At the r²SCAN+rVV10 with HSE06 band edges level, Mg_Dy in DyTb2Cs3S6 (C2/m, No. 12) (remark: further charges may be stable) shows a zero-phonon line (ZPL) for electron capture at q = 0 of 2.35 eV, a lattice relaxation energy for electron capture by the 0 charge state of 0.82 eV, a ⟨ħω⟩ (e⁻ capture, initial q = 0) of 25 meV, a Huang–Rhys factor (lower bound) for electron capture in the 0 charge state of 32.6, a classical CC-diagram barrier to nonradiative electron trapping by a defect of charge 0 of 0.71 eV and a luminescence peak if a centre of charge 0 captures an electron radiatively of 1.53 eV.
At the r²SCAN with HSE06 band edges level, Mo_Ti in lead zirconate titanate 50/50 (R3m, No. 160) shows an E_ZPL (hole capture, initial charge +1) of 2.36 eV, a relaxation energy for hole capture in charge state +1 of 0.90 eV, a ⟨ħω⟩ (h⁺ capture, initial q = +1) of 78 meV, a classical hole capture barrier from the configuration coordinate diagram (initial charge +1) of 0.59 eV, a luminescence band maximum for radiative capture of a hole by the defect with charge +1 of 1.46 eV and a spectral width of the emission at room temperature (h⁺ capture, initial q = +1) of 0.65 eV.
According to r²SCAN, SnCrO4 (P21/c, No. 14) has a NN Cr–O separation of 1.90 Å and a NN Sn–O separation of 2.02 Å.
At the r²SCAN+U level, the (001) facet of SrVP2O8 (C2/m, No. 12) (terminated by half a plane of Sr over O, from the bulk band edges) shows a conduction band minimum below the vacuum level of 2.72 eV.
At the r²SCAN level, the (001) facet of Pd5Sc4Ca (P4/mmm, No. 123) (terminated by half a plane of Ca over Pd) shows an outward displacement of the outermost Ca atoms relative to the slab centre of -0.28 Å.
At the r²SCAN level, the (100) facet of BaCuSe2O6 (Pmn21, No. 31) (terminated by Cu over 2 O, from the bulk band edges) shows a conduction band minimum below the vacuum level of 5.09 eV.
According to HSE06, V_O in Y4GeO8 (Pnma, No. 62) (Wyckoff 4c, x = 0.12, y = 0.25, z = 0.78) (remark: further charges may be stable) has a double donor level (+/2+) above E_v of 3.29 eV, a double donor level (+/2+) below E_c of 1.72 eV, a donor level (0/+) above E_v of 4.07 eV and a donor level (0/+) below E_c of 0.93 eV.
According to DD-RSH-CAM, H_i in Al3GaO6 (P-1, No. 2) has a transition level (-/+) above E_v of 5.74 eV and a transition level (-/+) below E_c of 2.06 eV.
According to HSE06, a nearest-neighbor Be_B–B_N pair in h-boron nitride (P63/mmc, No. 194) (remark: shallow levels aren't counted) has a lowest stable q of -2 e.
According to r²SCAN, the (10-1) surface of TeOF2 (P21) (ending in F over F, 2 Te and O) has a theoretical surface band gap of 4.87 eV.
According to r²SCAN with HSE06 band edges, Zr_Y in Cu3Y3Sb4 (I-43d, No. 220) (in the growth regime where the defect forms most readily) has a ΔH_f (E_F = E_VBM + E_g/2) of 0.60 eV.
At the r²SCAN with HSE06 band edges level, Ni on Hf's site in orthorhombic-I HfO2 (Pbca) shows a zero-phonon line (ZPL) for electron capture at q = -1 of 4.13 eV, a lattice relaxation energy for electron capture by the -1 charge state of 0.87 eV, a ⟨ħω⟩ (e⁻ capture, initial q = -1) of 56 meV, a Huang–Rhys factor (lower bound) for electron capture in the -1 charge state of 15.4, a classical CC-diagram barrier to nonradiative electron trapping by a defect of charge -1 of 3.06 eV and a luminescence peak if a centre of charge -1 captures an electron radiatively of 3.26 eV.
At the r²SCAN level, a random solid solution of Ni0.75Pd2.25B (Pnma, No. 62) shows a formation energy from the elements of -0.20 eV atom⁻¹.
At the r²SCAN level, the (010) facet of nickel monosilicide (Pmmn, No. 59) (terminated by half a plane of NiSi over NiSi) shows a workfunction of 4.87 eV. In the lab, NiSi (Pnma) shows a work function of 4.82 eV.
At the r²SCAN with HSE06 band edges level, F_O in C2A (Fmmm, No. 69) (on the 8f position with (x, y, z) = (0.25, 0.25, 0.25)) (remark: further charges may be stable) shows a transition level (-/+) above E_v of 4.93 eV and a transition level (-/+) below E_c of 0.23 eV.
At the r²SCAN level, the (110) facet of Fe6Ge5 (C2/m, No. 12) (terminated by half a plane of FeGe over 2 Ge) shows a workfunction of 4.60 eV.
According to r²SCAN, the (101) facet of IrCaSi3 (I4mm, No. 107) (terminated by Si over Si and Ir) has a workfunction of 4.74 eV.
At the r²SCAN with HSE06 band edges level, Ga_In in GaInCu2S4 (I-4, No. 82) (in the growth regime where the defect forms most readily) shows a formation energy E_f of the defect with charge 0 for a Fermi level at the top of the valence band of 0.06 eV.
At the r²SCAN+U level, a random solid solution of LaV0.75Co0.25O3 (P21/c, No. 14) shows a site-averaged size of the atomic-sphere spin moment on cobalt of 2.56 μ_B and a site-averaged size of the atomic-sphere spin moment on vanadium of 1.24 μ_B.
According to r²SCAN, a random solid solution of (Ga0.25Rh0.75)2O3 (R-3c, No. 167) has a mixing enthalpy ΔH_mix of 16.5 meV atom⁻¹, a symmetric Margules parameter W of 0.219 eV per shared site, a density ρ of 7.60 g/cm³ and a unit-cell volume increase over the Vegard value of 0.3 %.
At the HSE06 level, Ta_i in alpha-trisilicon tetranitride (P31c, No. 159) shows a zero-phonon line (ZPL) for electron capture at q = +2 of 3.43 eV, a lattice relaxation energy for electron capture by the +2 charge state of 0.57 eV, a ⟨ħω⟩ (e⁻ capture, initial q = +2) of 84 meV, a Huang–Rhys factor (lower bound) for electron capture in the +2 charge state of 6.7, a classical CC-diagram barrier to nonradiative electron trapping by a defect of charge +2 of 3.62 eV and a luminescence peak if a centre of charge +2 captures an electron radiatively of 2.86 eV.
According to HSE06, Fe migration by the interstitial mechanism in Sc2O3 (Ia-3) (bixbyite, charge +1, unpaired electrons: 3) has a 3D migration barrier of 1.35 eV.
At the r²SCAN with HSE06 band edges level, Nb_Ti in Ti2Sr5N6 (C2/c, No. 15) (remark: further charges may be stable) shows a no. of unpaired e⁻ (charge +1) of 0.00 and a no. of unpaired e⁻ (charge 0) of 1.
According to r²SCAN, the (100) facet of cubic perovskite cesium strontium trifluoride (terminated by half a plane of CsF over SrF2) has an energy of occupied surface states above the valence band maximum of 0.74 eV and an average surface stress (f_xx + f_yy)/2 (positive in tension) of 0.3 N/m.